Crystal & Symmetry & System & Theory & Remark & Result & experiment \\
\hline
yttrium gallium aluminum nitride Y2GaAlN4 & No. 10 & Ti replacing Ga, 1 of 4 replaced & GGA-PBEsol & - & calculated widest gap near the Fermi level 0.369 eV; calculated gap between filled and empty levels 0.000 eV & - \\
ordered Mg0.5Zn0.5O & No. 156 & Al replacing Zn, 16.7% Al-doped & LDA & - & calculated widest gap near the Fermi level 1.325 eV; calculated gap between filled and empty levels 0.000 eV & Mg0.5Zn0.5O (alloy): band gap 4.5 eV (film) \\
anatase HfO2 & I41/amd & (100) surface, 6.0 Å film & HSE06@PBE & - & ionization potential 7.6 eV & - \\
Hf3SSe5 & No. 157 & - & rev-vdW-DF2 & - & electron effective mass 0.46 m_e & - \\
zirconium tungsten carbide ZrWC2 & No. 187 & (11-20) facet, film thickness 6.1 Å & GGA-PBEsol & - & surface energy 2.7 J/m2 & - \\
zinc-blende ZnS & F-43m & - & LDA & - & calculated band gap 2.0 eV & band gap 3.84 eV (β, zincblende) \\
Cu2As & P4/nmm & (100) surface, 9.6 Å film & MACE-MPA-0 (machine-learned potential) & - & surface energy 0.7 J/m2 & - \\
ordered Sc0.5In0.5N (110) & No. 123 & film thickness 11.4 Å & HSE & - & ionization potential 4.2 eV & - \\
scandium tantalum germanide ScTaGe4 & No. 22 & (110) facet, film thickness 4.4 Å & WC & doubtful: it includes the strain energy of another functional's geometry & surface energy 1.3 J/m2 & - \\
barium cadmium antimonide BaCd2Sb2 & No. 164 & (10-11) facet, film thickness 3.7 Å & GGA-PBEsol & - & electron affinity 3.3 eV & - \\
Al3In & I4/mmm & neutral Al vacancy (site 1 of 2), 36-atom cell & GGA-PBEsol & - & density of states within about 0.4 eV of the Fermi level 0.443 states/eV per atom & - \\
rutile MgF2 & P42/mnm & (101) surface, 7.7 Å film & GGA-PBE & - & surface energy 0.7 J/m2 & - \\